Calculated properties

Nb2WMoS6Se2, sheet, -0.75% biaxial strain in its plane | PBEsol | density of states within about 0.2 eV of the Fermi level 0.570 states/eV per atom | energy relative to the unstrained cell 1.856 meV/atom | mean in-plane stress, positive in tension -1.159 N/m
BiCsO₃ (space group Pm3̄m, No. 221), uniaxial [001] strain of -2.4%, laterally clamped | revPBE+D3(BJ) (remark: doubtful) | density of states within about 0.2 eV of the Fermi level 0.545 states/eV per atom
CoCrTa (space group P3m1, No. 156) | RPBE | density of states within about 0.2 eV of the Fermi level 0.806 states/eV per atom | mean Fermi velocity 2.728 10⁵ m/s | spin polarisation near the Fermi level -18.06 % | largest spin moment on one atom 2.018 μB
S₂Zr (space group P6₃/mmc, No. 194) | TPSS (remark: doubtful) | density of states within about 0.2 eV of the Fermi level 0.164 states/eV per atom